DFT results

1. Sr4Sm4Ga3AlO16 in P-1, against: CdTe: G0W0@r2SCAN (remark: 4f levels left out) theoretical G0W0 band gap 6.33 eV